Formula  Symmetry  Functional  Result
CaTiPt2Zn  I-4m2  r²SCAN  average volume of calcium atoms by Bader partitioning 13.5 Å3; average volume of titanium atoms by Bader partitioning 11.0 Å3; average volume of platinum atoms by Bader partitioning 28.1 Å3; average volume of zinc atoms by Bader partitioning 14.6 Å3
Ba12CaAg6  Im-3  r²SCAN  average volume of barium atoms by Bader partitioning 43.4 Å3; average volume of calcium atoms by Bader partitioning 87.2 Å3; average volume of silver atoms by Bader partitioning 45.1 Å3
Y3Ni2Ir7  R-3m  r²SCAN  average volume of yttrium atoms by Bader partitioning 14.0 Å3; average volume of nickel atoms by Bader partitioning 11.7 Å3; average volume of iridium atoms by Bader partitioning 19.3 Å3
C4H9NO3  P212121  r2SCAN+rVV10  average volume of carbon atoms by Bader partitioning 6.8 Å3; average volume of hydrogen atoms by Bader partitioning 4.5 Å3; average volume of oxygen atoms by Bader partitioning 16.9 Å3; average volume of nitrogen atoms by Bader partitioning 13.8 Å3
Li3Dy2TmSe6  C2/m  r²SCAN  average volume of lithium atoms by Bader partitioning 4.1 Å3; average volume of dysprosium atoms by Bader partitioning 16.1 Å3; average volume of thulium atoms by Bader partitioning 14.9 Å3; average volume of selenium atoms by Bader partitioning 35.8 Å3
ScCu2Al2  I4/mmm  r²SCAN  average volume of scandium atoms by Bader partitioning 12.3 Å3; average volume of copper atoms by Bader partitioning 23.9 Å3; average volume of aluminum atoms by Bader partitioning 9.7 Å3
Ag2ZnGa  P4/mmm  r²SCAN  average volume of silver atoms by Bader partitioning 18.0 Å3; average volume of zinc atoms by Bader partitioning 13.2 Å3; average volume of gallium atoms by Bader partitioning 15.7 Å3
ScCrIr2Sb2  Pmn21  r²SCAN  average volume of scandium atoms by Bader partitioning 10.8 Å3; average volume of chromium atoms by Bader partitioning 12.1 Å3; average volume of iridium atoms by Bader partitioning 24.8 Å3; average volume of antimony atoms by Bader partitioning 23.2 Å3
In5Te3  Cmcm  r2SCAN+rVV10  average volume of indium atoms by Bader partitioning 25.0 Å3; average volume of tellurium atoms by Bader partitioning 37.3 Å3
BaMnRhO6  P312  r²SCAN  average volume of barium atoms by Bader partitioning 25.5 Å3; average volume of manganese atoms by Bader partitioning 6.5 Å3; average volume of rhodium atoms by Bader partitioning 10.0 Å3; average volume of oxygen atoms by Bader partitioning 14.3 Å3
Ni2HfTe3  P21/m  r2SCAN+rVV10  average volume of nickel atoms by Bader partitioning 13.6 Å3; average volume of hafnium atoms by Bader partitioning 14.0 Å3; average volume of tellurium atoms by Bader partitioning 33.8 Å3
Sr3Mg2Zn9  Immm  r²SCAN  average volume of strontium atoms by Bader partitioning 19.3 Å3; average volume of magnesium atoms by Bader partitioning 8.0 Å3; average volume of zinc atoms by Bader partitioning 24.4 Å3